| crystal | system | theory | remark | reaction threshold energy from thermochemistry at 0 K [eV] |
|---|---|---|---|---|
| gas-phase dissociative electron attachment e⁻ + B(CH2SiMe3)Cl2 → BCl2⁻ + CH2SiMe3 | - | B2GP-PLYP-D3(BJ)//ωB97X-D3(BJ) | not checked against measurements | 3.37 |
| the gas-phase dissociative ionization e⁻ + FeO(OH)2 → FeO(OH)⁺ + OH + 2 e⁻ | - | PBE0-D3(BJ)//ωB97X-D3(BJ) | not checked against measurements | 12.49 |
| the gas-phase ion-pair formation e⁻ + MoBr4 → MoBr3⁺ + Br⁻ + e⁻ | - | ωB97M-V//ωB97X-D3(BJ) | not checked against measurements | 8.25 |
| gas-phase dissociative electron attachment e⁻ + Sn(OMe)3 → Sn(OMe)2⁻ + OCH3 | - | r²SCAN-D4//ωB97X-D3(BJ) | not checked against measurements | 0.47 |
| gas-phase dissociative ionization e⁻ + SiH(OEt)3 → SiH(OEt)2⁺ + OEt + 2 e⁻ | - | PBE0-D3(BJ)//ωB97X-D3(BJ) | not checked against measurements; a structure keeps a stray imaginary mode | 11.13 |
| gas-phase ion-pair formation e⁻ + TaCl3(OEt) → TaCl3⁻ + OEt⁺ (rearranged) + e⁻ | - | ωB97M-V//ωB97X-D3(BJ) | not checked against measurements; a ground state's spin is unsure | 9.42 |
| gas-phase electron-impact dissociative ionization TiCl + e⁻ → Cl⁺ + Ti + 2e⁻ | - | B2GP-PLYP-D3(BJ)//ωB97X-D3(BJ) | not checked against measurements; a ground state's spin is unsure | 17.16 |
| gas-phase dissociative ionization e⁻ + AlMe3(NCMe) → AlMe2(NCMe) + CH3⁺ + 2 e⁻ | NCMe: acetonitrile | ωB97M-V//ωB97X-D3(BJ) | not checked against measurements | 12.93 |